Simulation summary

* Ta₆Mo (space group C2/m), (001) surface, 14.5 Å thin film: r2SCAN meta-GGA density of electronic states g(E) within roughly 0.2 eV on either side of the Fermi level 0.998 states/eV per atom
* GeSi₅ (space group I-4m2), (100) surface, 7.7 Å thick hydrogen-passivated film: HSE06@PBE calculated Eg 1.88 eV
* Nb₄S₃Se₅ (space group P3m1), arsenic replacing selenium (site 5 of 5), on 1 of 15 sublattice sites: DFT-LDA density of electronic states g(E) within roughly 0.4 eV on either side of the Fermi level 0.720 states/eV per atom
* GaAlPSb (space group Pmm2), neutral Sb vacancy, 32-atom cell, from the pure elements: DFT-LDA (remark: doubtful: it includes the strain energy of another functional's geometry) defect formation enthalpy ΔHf 2.81 eV
* Nb₄C₃ (space group R-3m), neutral carbon vacancy defect (site 2 of 2), 28-site supercell, μ_Nb at the Nb-rich limit: r2SCAN meta-GGA defect formation enthalpy ΔHf -0.36 eV
* Pb6S5Se (space group P-3m1), neutral Se-on-S antisite (site 2 of 3), 36-atom cell: HSE06@PBE calculated largest energy gap near the Fermi level 0.593 eV, calculated HOMO-LUMO gap 0.593 eV
* Mg₂CdZnO₄ (space group R3m): PBE+D3(BJ) (remark: doubtful: it includes the strain energy of another functional's geometry) formation energy from the elements -2.05 eV per atom
* β-vanadium(V) oxide (space group P2₁/m), 2D form, 1L: rev-vdW-DF2 CBM depth below vacuum 7.52 eV [observed: V2O5 (Pmmn): electron affinity = 6.46 eV]